revPBE predicts that B2Nb (Cmmm) has a density of states within about 0.4 eV of the Fermi energy of 0.340 states/eV per atom.

PET-OMat-S (machine-learned potential) gives selenium incorporated on the antimony sublattice (Se_Sb) in NaSbSn (P63mc) (1-in-8 replacement) a ΔE_sub of -0.6 eV.

GGA-PBE gives SnTi3 (Pm-3m) a ΔEf of -0.3 eV per atom.

GGA-PBEsol predicts that tantalum incorporated on the hafnium sublattice (Ta_Hf) in ordered Hf0.5Zr0.5O2 (I41/a) (1-in-4 replacement) (remark: doubtful: the moment doesn't fit the electron count, so bands are partly filled on this k-mesh) has a net magnetic moment of the simulation cell (spin only) of 0.888 μB and a largest local spin magnetic moment μ_spin of 0.572 μB.

revPBE+D3(BJ) gives LiBaF3 (Pm-3m) a theoretical widest DOS gap near the Fermi level EF of 6.835 eV and a theoretical energy separation between the highest filled and lowest empty states of 6.835 eV. In experiments on it, the band gap is 9.8 eV.

GGA-PBEsol predicts that As4Ba4CdSn (Cm) has a V/N of 32 Å3/atom.

revPBE predicts that Pb substituting for Ga in ScIn2GaO6 (R3) (1 in 4) (remark: doubtful: it includes the strain energy of another functional's geometry) has a ΔE_sub of 3.1 eV.

r²SCAN gives ordered Al0.75Ga0.25P0.75As0.25 (P1) an a-axis lattice constant of 3.895 Å, a b lattice parameter of 6.750 Å, a unit-cell parameter c of 7.500 Å, a mass density of 3.139 g/cm³, a ⟨dNN⟩ of 2.379 Å and a mean separation ⟨d⟩ between aluminum and its 4 closest neighbors of 2.390 Å.

GGA-PBEsol gives a sheet of 1T-HfS2 (P-3m1) (2 layers) a valence band maximum below the vacuum level of 6.3 eV.

GGA-PBEsol gives the tetragonal P2Zn (001) surface (4.6 Å slab) a ⟨dNN⟩ of 2.215 Å, a z_max − z_min of the slab's atomic positions of 2.788 Å and a separation of the closest pair of atoms of 2.171 Å.

MACE-MPA-0 (machine-learned potential) gives Ti5NiBSi2 (Amm2) a V/N of 14 Å3/atom.

HSE06 predicts that the AlGa2P2Sb (11-20) surface (P3m1) (6.1 Å slab) has a theoretical E_gap of 0.9 eV.